DFT results

At the LDA level, beta-YPS shows a formation energy of -3.6 eV/atom.
According to vdW-DF2, NiPdIn$_{2}$ [P4/mmm, #123] has an elastic constant C13 of 66.56 GPa, an elastic constant C33 of 87.36 GPa, an elastic constant C44 of 21.49 GPa, a Poisson's ratio (Hill average) of 0.401, a longitudinal speed of sound in a polycrystal of 3.283 km/s and a transverse speed of sound in a polycrystal of 1.335 km/s.